HISS gives nitrogen substituting for oxygen near the interface of amorphous Al2O3 on amorphous InGaZnO4 (d = 0.4 Å from interface 2 into a-Al2O3, first shell 2 Al / 2 In) (remark: one site in one model; a metastable level in HSE06; includes a wider rearrangement of the stack; the same calculation in HSE06 missed its lab check) a trap energy ET − EV for the +2/+1 transition, with respect to the a-InGaZnO4 valence band of 2.91 eV and a trap energy ET − EV for the +1/0 transition, with respect to the a-InGaZnO4 valence band of 2.54 eV. HISS gives nitrogen substituting for oxygen near the interface of amorphous SiO2 on amorphous InGaZnO4 (6.3 Å from interface 2 on the amorphous InGaZnO4 side) (remark: one site in one model; the glass itself may hold the carrier; includes a wider rearrangement of the stack; an unsure charge correction; the same calculation in HSE06 missed its lab check) a trap energy ET − EV for the +3/+2 transition, with respect to the a-InGaZnO4 valence band of 2.75 eV.